Calculated properties

When a C atom (bonded to 3 H and Al; one of 2 alike) of intact adsorbed AlMe2(OiPr) on F–Si(100)(2×1) with one Si–F bond per dimer atom (coverage = 0.85/nm2) is calculated with r2SCAN+rVV10 (remark: at best metastable, as a reacted form is lower), the length of the C–H bond is 1.09 Å, the length of the C–Al bond is 1.94 Å and the perpendicular height above the outermost heavy atom of the adsorbate-free substrate is 2.3 Å.